{"formula": "elementary step cyclo[C(CCH3)CCHCHCH]* → cyclo[C(CCH3)CCCHCH]* + H* on the Ni/Si-terminated NiSi(111) surface", "xc": "r²SCAN+rVV10//rev-vdW-DF2", "remark": "not checked against measurements", "ΔE of reaction with adsorbates at infinite separation [eV]": -0.72}
{"formula": "CH3C(C)(CH3)NH2* dissociation into CH3C(C)CH3* and NH2* on Ru(0001)", "xc": "optB88-vdW//rev-vdW-DF2", "remark": "not checked against measurements", "ΔE of reaction with adsorbates at infinite separation [eV]": -0.38}
{"formula": "the reaction Mo(PF)F* → Mo(PF)* + F* on Mo(110)", "xc": "rev-vdW-DF2", "remark": "this method puts whole depositions too far uphill", "ΔE of reaction with adsorbates at infinite separation [eV]": 0.33}
{"formula": "reaction Al(acac)(CH3)* → Al(CH3)* + acac* on Rh(211)", "case": "acac: acetylacetonate", "xc": "optB88-vdW//rev-vdW-DF2", "remark": "this method puts whole depositions too far uphill", "ΔE of reaction with adsorbates at infinite separation [eV]": 0.43}
{"formula": "step in which adsorbed NiCl2 and adsorbed H react to give adsorbed NiCl and adsorbed HCl on Al/Ni-terminated NiAl(110)", "xc": "r²SCAN+rVV10//rev-vdW-DF2", "remark": "this method puts whole depositions too far uphill", "ΔE of reaction with adsorbates at infinite separation [eV]": 1.51}
{"formula": "a-SiO2", "case": "reaction Si-O + H2O → Si-OH + H-O of one molecule with one Si-O bond, 3-bond average, typical sites", "xc": "r²SCAN+rVV10", "remark": "this method missed its lab check on reaction energies; a learned potential made the glass", "ΔE_rxn (vs. free molecule + empty glass, negative = favourable) [eV]": 0.45}
{"formula": "NH3* + Cl* -> NH2* + HCl* step on the Si-terminated TaSi2(10-12) slab", "xc": "optB88-vdW//rev-vdW-DF2", "remark": "not checked against measurements", "ΔE of reaction with adsorbates at infinite separation [eV]": 0.72}
{"formula": "CHCHCHCHCHO* + O* → CHCHCCHCHO* + OH* step on the (111) surface of Cu", "xc": "rev-vdW-DF2", "remark": "not checked against measurements", "ΔE of reaction with adsorbates at infinite separation [eV]": -0.13}
{"formula": "a-HfO2 (6.7 OH/nm²)", "case": "reaction O-H* + Hf(MeCp)2Me2 → O-Hf(MeCp)2Me* + CH4 (Hf(MeCp)2Me2 = dimethylbis(methylcyclopentadienyl)hafnium) at a full inhibitor layer of acetic acid (bound by AcOH + OH* → C2H3O2* + H2O; 6.7 per nm²), less one molecule per cell,, simulation cell cross-section 1.19 nm²", "xc": "ωB97M-V//r²SCAN+rVV10", "remark": "not checked against measurements; a surface atom is drawn up, over an unknown barrier; one patch of a glass that a learned potential made", "energy of the adsorbed products relative to the separated reactants [eV]": -1.81, "reaction energy between isolated reactants and isolated products [eV]": -1.70}
{"formula": "clean TiN(100) surface", "case": "reaction tBuCOOH → O2CtBu* + H* (by O-H scission, with the H going to the surface's N; tBuCOOH = pivalic acid), simulation cell cross-section 1.16 nm²", "xc": "r²SCAN+rVV10", "remark": "not checked against measurements", "energy of the adsorbed products relative to the separated reactants [eV]": -2.02}
{"formula": "the reaction Ir(CF3C(O)CC(CF3)O)(CO)2* → Ir(CO)2* + CF3C(O)CC(CF3)O* on Ir(111)", "xc": "rev-vdW-DF2", "remark": "this method puts whole depositions too far uphill", "ΔE of reaction with adsorbates at infinite separation [eV]": 0.15}
{"formula": "p(2×2) asymmetric-dimer reconstruction of bare Si(100)", "case": "etch step (*Si)2(*SiBr)SiBr → the surface without it + SiBr2(g) (SiBr2 leaving, with its neighbour's Br; once the site has reacted with 1 Br2), 1.18 nm^2 surface supercell", "xc": "HSE06-D3(BJ)//r²SCAN+rVV10", "remark": "not checked against measurements; for the first to leave a perfect terrace; it's only for a move to another site", "reaction energy with the products still adsorbed [eV]": 3.03}
{"formula": "amorphous Al2O3 with 7.2 OH per nm²", "case": "reaction [C4H12NSi]* + Mo(CO)6 → [C4H12NSi]Mo(CO)5* + CO at a full inhibitor layer of bis(dimethylamino)dimethylsilane (bound by SiMe2(NMe2)2 + H* → SiC4H12N* + C2H7N; 1.8 per nm²), 1.11 nm² cell", "xc": "HSE06-D3(BJ)//r²SCAN+rVV10", "remark": "not checked against measurements; one patch of a glass that a learned potential made; the slab has a lower form", "energy of the adsorbed products relative to the separated reactants [eV]": 0.36, "reaction energy between isolated reactants and isolated products [eV]": 0.56}
{"formula": "F-terminated β-Ga2O3(010) (11.6 F/nm²)", "case": "ligand transfer F* + BBr3 → Br* + BFBr2, which hands Br to a top Ga atom (originally bonded to 3 F and 2 O), 1.37 nm^2 surface supercell", "xc": "RPBE//r²SCAN+rVV10", "remark": "not checked against measurements; the ligand ends on another atom; the surface is metastable, as it has a lower form", "ΔE (separated reactants → separated products) [eV]": -0.94}
{"formula": "amorphous WO3 with 4.1 OH per nm² (a model of tungsten's native oxide)", "case": "reaction [C2H3O2]* + MoO2Cl2 → Cl* + [C2H3O2]MoO2Cl at a full inhibitor layer of acetic acid (bound by AcOH + OH* → C2H3O2* + H2O; 3.4 per nm²), less one molecule per cell,, 1.46 nm² cell", "xc": "r²SCAN+rVV10", "remark": "not checked against measurements; one patch of a glass that a learned potential made", "energy of the adsorbed products relative to the separated reactants [eV]": -0.88, "reaction energy between isolated reactants and isolated products [eV]": 0.01}